Calculations on an isolated sheet of tungsten(IV) sulfide (WS2) (biaxial strain ε∥ = -1%) with DFT-PBEsol (remark: without LO-TO splitting) yield a highest phonon wavenumber at q = 0 (without LO–TO splitting) of 446 1/cm.
Calculations on ordered Cs0.6Rb0.4Cl (space group P4/mmm) with PET-MAD-S 1.6 (machine-learned potential) (remark: without LO-TO splitting) yield a highest phonon wavenumber at q = 0 (without LO–TO splitting) of 169 1/cm.